the gas-phase dissociative electron attachment e⁻ + HfCl4(AsH3) → HfCl3(AsH3) + Cl⁻
functional: r²SCAN-D4//ωB97X-D3(BJ)
remark: not checked against measurements
thermodynamic energy threshold E$_{thr}$ at 0 K: 1.53 eV

polar orthorhombic (Pca21) Hf$_{0.5}$Zr$_{0.5}$O$_{2}$ with Sb on 18.8% of the cation sites and compensating vacancies on 4.69% of the O sites, no applied stress, one SQS realization with cell contents Hf$_{13}$Zr$_{13}$Sb$_{6}$O$_{61}$
functional: DFT (LDA)
one third of the trace of the static dielectric tensor at fixed strain: 25.3
static dielectric constant along the long a axis at fixed strain: 22.9
static dielectric tensor component ε$_{22}$ at constant strain: 26.5
static dielectric constant along the polar c axis at fixed strain: 26.6

clean TiN (100) facet, tricarbonyl(trimethylenemethane)ruthenium adsorbed on a full inhibitor layer of pivalic acid (bound by tBuCOOH → C5H9O2* + ½ H2; 3.9 per nm²), less one molecule per cell,, surface cell area 1.78 nm², p = 10 Pa
functional: transition-state theory on rev-vdW-DF2//r²SCAN+rVV10
remark: not checked against measurements; with estimated vibrations
log10 of the equilibrium site occupancy (fraction of sites) by the intact molecule at 250 °C, neglecting reactions: -11.3

the reaction acac* → CH3C(CH)O* + CH3CO* on Ru(10-15), acac: acetylacetonate
functional: rev-vdW-DF2
remark: this method missed its lab check
E$_{TS}$ − E$_{IS}$, with the adsorbed reactant as initial state: 0.67 eV

amorphous SiO$_{2}$ with a surface OH concentration of 4.1 × 10¹⁴ cm⁻², etch step (*O)SiF3 + HCl(g) → *OH + SiClF3(g) (HCl breaking the last Si-O back bond; once the site has reacted with 1 HF), initial first coordination shell of one Si: F at 1.56, 1.57, 1.57 Å and O at 1.59 Å, in-plane cell area 1.45 nm²
functional: r²SCAN+rVV10
remark: one patch of a glass that a learned potential made; one site of one small amorphous model; the surface is metastable, as it has a lower form
length of the newly formed O-H bond in the product: 0.97 Å

reaction MoH(EtCp)* → Mo(EtCp)* + H* on Mo(110)
functional: optB88-vdW//rev-vdW-DF2
remark: this method puts whole depositions too far uphill
Δ$_{r}$E for separately adsorbed species: 0.06 eV

YAG (Y$_{3}$Al$_{5}$O$_{12}$) [Ia-3d, No. 230], Na interstitial
functional: DFT-HSE06
shortest Na–O separation, defect charge +1: 1.98 Å
shortest Na–O separation, defect charge 0: 1.99 Å

gas-phase DEA pathway from RhH(PF$_{3}$)$_{4}$ to the fragment anion PF$_{3}$⁻ and its neutral counterpart RhH(PF$_{3}$)$_{3}$
functional: r²SCAN-D4//ωB97X-D3(BJ)
remark: not checked against measurements
thermodynamic energy threshold E$_{thr}$ at 0 K: 1.65 eV

Ir(111) (clean surface), F atom (in F5Mo; bonded to Mo; one of 3 alike) of the adsorbed product of the step MoF6 → MoF5* + F*, surface coverage 0.98 nm⁻²
functional: PBEsol ΔSCF on r²SCAN+rVV10 geometries
remark: its lab check passed, but had no case like this; the product may have lower forms
fluorine 1s electron binding energy below the Fermi level after calibration against a single experimental peak: 683.74 eV

pre-reaction complex of the gas-phase ligand exchange MoOCl$_{4}$ + AlH$_{3}$ → MoH(O)Cl$_{3}$ + AlH$_{2}$Cl, multiplicity = 1
functional: ωB97X-D3(BJ)
Al–Cl separation for the bond created by the reaction: 3.43 Å
Mayer bond order of the Al–Cl bond formed in the reaction: 0.00

a-TiO$_{2}$ with an OH site density of 4.1 sites/nm², reaction [C6H6N]* + Ru(tmm)(CO)3 → [C6H6N]Ru(tmm)(CO)2* + CO (Ru(tmm)(CO)3 = tricarbonyl(trimethylenemethane)ruthenium) at a full inhibitor layer of aniline (bound by aniline + OH* → C6H6N* + H2O; 2.7 per nm²), less one molecule per cell,, 1.46 nm² of surface per supercell
functional: r²SCAN+rVV10
remark: not checked against measurements; from a constrained structure, not a true saddle; one patch of a glass that a learned potential made
transition-state level, with the zero of energy at the separated reactants: 1.17 eV
surface reaction barrier starting from the adsorbed state: 1.94 eV

gaseous W(NO)⁺, quintet, cation of: nitrosyltungsten
functional: PBE0-D3(BJ)//ωB97X-D3(BJ)
remark: the singlet is spin-contaminated, so the true gap may differ much; a ground state's spin is unsure
electronic energy of the S = 0 state relative to the S = 2 state: 0.43 eV

gas-phase dissociation GaMe(AsH3) → GaMe + AsH3
functional: CCSD(T)//ωB97X-D3(BJ)
remark: not checked against measurements
D_0: 0.07 eV

La3Ni3Zn [Cmcm], r2SCAN structure, axes a < b < c
functional: LAK
average carrier speed at the Fermi level: 3.16 ×10⁵ m/s

a-InGaZnO$_{4}$ model prepared by cooling at 270 K/ps, O atom (bonded to 1 In, 1 Ga and 1 Zn; 3.71 Å from the defect) at an O vacancy (charge +2; the missing O was bonded to 3 In; nearest metals In at 2.3 Å, In at 2.5 Å, In at 2.7 Å, In at 3.2 Å and Ga at 3.5 Å)
functional: DFT-r2SCAN
remark: not checked against measurements; a learned potential made the glass; without the cell's charged background, about 0.2 eV higher per unit of positive charge; with the core hole its sign may differ
initial-state ΔBE(O 1s) vs. the O mean in the defect-free film: -0.36 eV
initial-state O 1s core-level shift (CLS) from the same atom's binding energy in the pristine structure: 0.11 eV

monoclinic ZrO$_{2}$, C interstitial, charge +1, spin 1/2, about C1 symmetry, nucleus: Zr with 7 O at 2.08 to 2.24 Å and 1 C at 2.39 Å, 2.39 Å from the atom with the most spin
functional: DD-PBE0 on HSE06 geometries
remark: this charge is never the stable one
quadrupolar coupling constant of ⁹¹Zr: 33.3 MHz
atomic spin population (Voronoi partitioning): 0.113 electrons

gas-phase reaction In(NEtMe) → In + NEtMe
functional: a collision-limit estimate on ωB97M(2)//PBE0-D3(BJ)
remark: not checked against measurements; spin-orbit coupling is treated only roughly
log10 of an upper bound on the high-pressure rate constant in s⁻¹ at 200 °C: -10.8
log10 of an upper bound on the high-pressure rate constant in s⁻¹ at 300 °C: -6.1
log10 of an upper bound on the high-pressure rate constant in s⁻¹ at 400 °C: -2.8

Pt adatom defect on a suspended 1T-SnS$_{2}$ monolayer
functional: r²SCAN+rVV10
remark: such values missed their lab check
ε(2+/+) − E$_{v}$: -0.27 eV
E$_{c}$ − ε(2+/+): 2.23 eV
ε(+2/+1) vs. vacuum: -7.39 eV
ε(+/0) − E$_{v}$: 0.77 eV
E$_{c}$ − ε(+/0): 1.19 eV
ε(+1/0) vs. vacuum: -6.35 eV

amorphous Si2N2O, reaction Si-O + HCl → Si-Cl + H-O of one molecule with one Si-O bond, at one 1.6 Å bond picked as typical, with the attacked Si bonded to 3 O and 1 N, and the leaving O to 2 Si at an angle of 145° to the bond
functional: rev-vdW-DF2 on r²SCAN+rVV10 geometries
remark: the same calculation in r2SCAN+rVV10 missed its lab check on reaction energies; a learned potential made the glass; other bonds change too; the attacked bond doesn't fully break
ΔE$_{rxn}$ (vs. free molecule + empty glass, negative = favourable): 1.58 eV

the Σ11 (110) twist grain boundary in fcc Al
functional: DFT-PBEsol
remark: not checked against measurements; the cut leaves faces that lie above the crystal's plain ones
ideal work of separation: 1.87 J/m^2

the gas-phase dissociation Zr(NH2)(NMe2) → Zr(NH2) + NMe2
functional: CCSD(T)//ωB97X-D3(BJ)
remark: not checked against measurements; a ground state's spin is unsure
D_0: 3.80 eV

a-In–Ga–Zn–O with cation ratio In:Ga:Zn = 4:2:3, O atom (bonded to 2 In, 1 Ga and 1 Zn; 2.83 Å from the defect) at an O vacancy holding two H (charge 0; as two H on metals; the missing O was bonded to 3 In; nearest metals In at 2.0 Å, In at 2.2 Å, In at 2.3 Å, Ga at 3.0 Å and Zn at 3.1 Å)
functional: DFT-r2SCAN
remark: not checked against measurements; a learned potential made the glass; with the core hole its sign may differ
initial-state ΔBE(O 1s) vs. the O mean in the defect-free film: -0.13 eV
initial-state O 1s core-level shift (CLS) from the same atom's binding energy in the pristine structure: -0.02 eV

the gas-phase dissociative ionization e⁻ + Mo(C6H6)(CO)2 → Mo(C6H6)(CO) + CO⁺ + 2 e⁻
functional: ωB97M-V//ωB97X-D3(BJ)
remark: not checked against measurements
thermodynamic energy threshold E$_{thr}$ at 0 K: 16.07 eV

polar orthorhombic (Pca21) HfO2 with Al on 6.25% of the cation sites and compensating vacancies on 1.56% of the O sites, (111) film at +2% biaxial strain, one quasi-random Hf30Al2O63 cell
functional: r²SCAN+rVV10
Al effective coordination number: 5.1
d$_{mean}$(Al), bond length: 1.912 Å
Hf effective coordination number: 6.5
d$_{mean}$(Hf), bond length: 2.125 Å
O effective coordination number: 3.3
d$_{mean}$(O), bond length: 2.111 Å

GaF$_{3}$(01-12) with a single GaF$_{3}$ unit added, reaction Ga(hfac)* + 2 F* → GaF2(hfac)(g) at the added Ga atom (originally bonded to 6 F), periodic surface cell, 2.01 nm² in area
functional: rev-vdW-DF2//r²SCAN+rVV10
remark: not checked against measurements
etch product desorption energy: 1.95 eV

polar orthorhombic (Pca21) ZrO2 with Lu on 12.5% of the cation sites and compensating vacancies on 3.12% of the O sites, stress-free, one quasi-random Zr28Lu4O62 cell
functional: DFT (LDA)
remark: not checked against measurements; the polar phase is strongly distorted; the atoms moved further after the cell was relaxed, which leaves some stress
one third of the trace of the optical dielectric tensor: 5.33

aluminum nitride (AlN), Si substituting for N, spin magnetic moments of 1 and 2 μB in charge states +4 and +3, respectively
functional: DFT-r2SCAN
remark: it has rearranged away from the named sites; one charge is never the lowest (negative U); a lower electronic state was found; an unsure charge correction; one vibration describes it poorly; such barriers missed their lab check, and real ones can be far lower
nonradiative electron capture barrier in the Marcus approximation, charge state +4 before capture: 1.42 eV
classical activation energy for hole capture at charge +3, from the CC diagram: 0.22 eV
hole capture barrier from Marcus theory (initial charge state +3): 0.20 eV

ordered Ge$_{0.25}$Si$_{0.75}$ [P-4m2, No. 115], Sr substituting for Si, ordered alloy, Wyckoff position 2g with 2 Si and 2 Ge neighbors at an average distance of 2.38 Å
functional: DFT-r2SCAN
remark: may be far off, from a poor partition
QTAIM charge of the Sr atom with the defect in the 0 charge state: 1.34 e
QTAIM charge of the Sr atom with the defect in the -1 charge state: 1.35 e
QTAIM charge of the Sr atom with the defect in the -2 charge state: 1.32 e

β-Si$_{3}$N$_{4}$ [P6$_{3}$/m, No. 176], B substituting for Si adjacent to B substituting for Si, charge -1, spin 1/2, about Cs symmetry, nucleus: Si with 4 N at 1.73 to 1.81 Å, 1.81 Å from the atom with the most spin
functional: DFT-HSE06
remark: the isotropic part lacks core polarization
²⁹Si a$_{iso}$: 34.5 MHz
²⁹Si dipolar hyperfine coupling T (A∥ = a$_{iso}$ + 2T): -0.62 MHz

a-In–Ga–Zn–O with cation ratio In:Ga:Zn = 1:1:4, O atom (bonded to 1 Ga and 3 Zn; 3.60 Å from the defect) at interstitial H (charge -1; as a hydroxyl; nearest metals Zn at 2.4 Å, Zn at 2.5 Å, Ga at 2.5 Å, Ga at 2.8 Å and In at 3.2 Å)
functional: LAK on r²SCAN geometries
remark: such values missed their lab check; a learned potential made the glass; it may ionize in a larger cell; metals trap two of the electrons, and in HSE06 such forms are almost never as stable as charge +1; includes a lasting rearrangement of the glass
¹⁷O QCC (C_Q): -2.11 MHz

gas-phase dissociative ionization e⁻ + Mo(NtBu)(NH2)2 → Mo(NtBu)(NH2) + NH2⁺ + 2 e⁻
functional: B2GP-PLYP-D3(BJ)//ωB97X-D3(BJ)
remark: not checked against measurements; a ground state's spin is unsure
thermodynamic energy threshold E$_{thr}$ at 0 K: 14.72 eV

wurtzite Al0.75Sc0.25N with Gd on 12.5% of the cation sites, stress-free, one quasi-random Al30Sc12Gd6N48 cell, uniform polarization reversal through the layered hexagonal structure
functional: DFT (LDA)
remark: not checked against measurements
transition-state energy for polarization switching, relative to the initial polar state: 93.2 meV per formula unit
energy offset of the reversed-polarization state from the starting state, without dopant migration: 9.7 meV per formula unit